Calculated properties

## silver(II) oxide (AgO) (space group P42/mmc, No. 131)
linear response in PBEsol results
electron-phonon coupling constant λ: 0.75

## LiV3(BO3)2(CO3)2 (space group P-1)
r2SCAN meta-GGA results
ΔH_f: -2.26 eV per atom